First-principles data

## Ti3GeN4O2 [P1, #1]
AM05 results
remark: doubtful: it includes the strain energy of another functional's geometry
Ti2N2O–Ge2N2O mixing energy (Cmc21 endmembers as reference): 27.33 meV atom⁻¹